Simulation summary

WTaS$_{3}$Te [P3m1, #156]
functional: r2SCAN+D3(BJ)
atomic volume: 20 Å3/atom

K4SiCN4 [C2/m]
functional: r2SCAN meta-GGA
calculated band-gap energy: 1.6 eV

BSe [R$\bar{3}$m, #166]
functional: HSE06 hybrid DFT
calculated minimum vertical band gap: 3.936 eV

AlFe$_{3}$ [Fm$\bar{3}$m, #225]
functional: TM
atomic volume: 11 Å3/atom

Pb2CrSbO6 [C2/m]
functional: DFT (PBEsol)
minimum optical phonon frequency ω$_{min}$ at the Γ point (imaginary modes negative): 45.48 1/cm

Sn2Ge3S2Te3 [Cm]
functional: DFT (PBEsol)
remark: without LO-TO splitting
highest phonon wavenumber at q = 0 (without LO–TO splitting): 232 1/cm

Ni$_{4}$Ca$_{3}$SrC$_{4}$ [I$\bar{4}$2m, #121]
functional: HSE06 hybrid DFT
enthalpy of formation: 0.1 eV per atom

ordered AlP$_{0.8}$As$_{0.2}$ [I$\bar{4}$m2, #119]
functional: PET-OMAD-S (machine-learned potential)
VRH shear modulus G: 41.24 GPa
aggregate Young's modulus Y (VRH): 105.5 GPa
C$_{11}$: 143.1 GPa
C$_{12}$: 34.91 GPa
C$_{13}$: 61.13 GPa
C$_{33}$: 116.2 GPa